Calculated properties

At the ωB97X-D3(BJ) level, gaseous SiF(OH)3⁺ (doublet, cation of: fluorotrihydroxysilane) shows a largest ∠O–Si–O of 114 deg.